Calculated properties

r²SCAN+rVV10 run on orthorhombic NiMnSrGe2 (F222, #22), F222 ordering finished: formation energy = -0.49 eV/atom
rVV10 run on rhombohedral WSnS4 (R3m, #160) finished: calculated smallest direct gap = 1.081 eV
DFT-PBEsol run on Mn4GaSi3 (R3) finished: formation energy = -0.41 eV/atom
MACE-MPA-0 (machine-learned potential) run on orthorhombic IrAsTe (Pmn21, #31) finished: volume = 21.1 Å³/atom
DFT-PBEsol run on AgAuO2 (Cmcm), on the lattice of NaAuO2 finished: density of states within about 0.2 eV of the Fermi level = 0.140 states/eV per atom
DFT (r2SCAN) run on monoclinic CoNbHfGe2 (C2/m, #12), -1% equibiaxial strain in (001) finished: longest distance from Ge to its first shell of neighbours = 2.842 Å, strain normal to the (001) plane = 0.937 %
hybrid DFT (HSE06) run on tetragonal AuNb8 (I4/mmm, #139), +2% biaxial (001) strain at constant perpendicular cell length finished: density of states within about 0.2 eV of the Fermi level = 0.736 states/eV per atom, energy relative to the unstrained cell = 17.54 meV/atom, mean in-plane stress, positive in tension = 7.540 GPa
hybrid DFT (HSE06) run on tetragonal TiZrHf6N2 (P4/mmm, #123) finished: volume = 18.0 Å³/atom
PET-MAD-S 1.6 (machine-learned potential) run on orthorhombic Ag5Pt3 (Cmmm, #65) finished: volume = 16.4 Å³/atom
PET-OMat-S (machine-learned potential) run on orthorhombic Cd6La2SiGe (Amm2, #38) finished: bulk modulus = 60 GPa
GW (G₀W₀@r²SCAN) run on orthorhombic ZrHf2GeO8 (Cmmm, #65) finished: calculated band gap = 4.33 eV
DFT-PBEsol run on cubic MgCoV2 (F-43m, #216) finished: density of states within about 0.2 eV of the Fermi level = 0.518 states/eV per atom, mean Fermi velocity = 1.708 10⁵ m/s, spin polarisation near the Fermi level = -48.02 %